First-principles data

ordered K0.7Na0.3Cl (space group No. 65); DFT-PBEsol; optical permittivity ε_opt 2.43; lowest zone-centre optical mode frequency 29 1/cm; ω_max(Γ) with LO–TO splitting 226 1/cm; frequency ω for in-phase motion of sodium and its periodic copies 94 1/cm
orthorhombic praseodymium scandium oxide; DFT-r2SCAN; optical permittivity ε_opt 4.56; lowest zone-centre optical mode frequency 93 1/cm; ω_max(Γ) with LO–TO splitting 670 1/cm; average frequency of the IR-active modes 208 1/cm
Na3LuF6 (space group R3); DFT-r2SCAN; optical permittivity ε_opt 1.92; lowest zone-centre optical mode frequency 133 1/cm; ω_max(Γ) with LO–TO splitting 476 1/cm
smirnite (Bi2O2(TeO3)); DFT-r2SCAN; optical permittivity ε_opt 5.16